Q: What does PBE give for ZrTiSi4 (space group F222, No. 22)?
A: The enthalpy of formation is -0.53 eV/atom.

Q: What does r2SCAN give for RuCoNiSi6 (space group I4mm) (at 1.5 GPa)?
A: The volumetric strain is -0.796 %.

Task: estimate the GW (G₀W₀@PBE) result for rock-salt sodium bromide.
Answer: calculated direct band gap 6.557 eV
Measurements on it find a band gap of 7.7 eV (single crystal).

Task: estimate the PBEsol result for GeSi2 (space group P-3m1, No. 164) ((0001) in-plane biaxial strain of -1%).
Answer: cell length a 3.856 Å, unit-cell edge length c 9.563 Å, crystallographic density Dx 3.474 g/cm^3, average nearest-neighbor distance 2.357 Å, minimum first-shell distance around Si 2.349 Å and longest Si–neighbour distance in the first coordination sphere 2.372 Å

Task: estimate the CHGNet 0.3.0 (machine-learned potential) result for a 2D slab of BiInSe3 (both in-plane lattice constants changed by +1.6%).
Answer: strain energy Es 1.187 meV atom⁻¹ and average in-plane stress (tensile positive) 0.378 N/m

Q: What does AM05 give for Pb4SSeTe2 (space group Pmmm, No. 47) (remark: doubtful: it includes the strain energy of another functional's geometry)?
A: The ΔE relative to the Pmm2 configuration is 31.39 meV atom⁻¹.

Q: What does PBE+U give for Rb3Mg2FeF9 (space group P63/mmc, No. 194)?
A: The enthalpy of formation is -3.29 eV/atom.

Task: estimate the PET-OMAD-S (machine-learned potential) result for Sr2AgGaO4 (space group P4/mmm, No. 123).
Answer: V/N 15.0 Å³/atom